Calculated properties

Compound  Case  Method  Remark  Isotropic ¹³C hyperfine coupling a [MHz]  Axial ¹³C hyperfine coupling b (A∥ = a + 2b) [MHz]  Net spin on the atom (in its Voronoi cell) [electrons]
beta-SiC  boron substitutional on carbon, 3C polytype, charge +1, spin 1, about C3v symmetry, nucleus: C with 4 Si at 1.88 to 1.89 Å, 6.16 Å from the atom with the most spin, mean of 6 alike  DD-PBE0 on HSE06 geometries  the ground state is unsure  1.29  1.12  0.019